Simulation summary

Formula; Symmetry; Case; Method; Remark; Calculated band gap Eg [eV]
Pd₀.₁₂₅Ge₀.₈₇₅S; Pnma; random alloy; HSE06; The cell didn't keep the structure that is given, since its atoms moved up to 1.1 Å from their sites, so its values are those of a distorted form; 0.58
NiFeGeO4; Fd-3m; random alloy; HSE06; -; 1.93
Al₀.₀₇₇B₀.₉₂₃As; F4̄3m; random alloy; HSE06; -; 1.77
YCo₀.₂₅V₀.₇₅O₃; Pnma; random alloy; HSE06; -; 1.75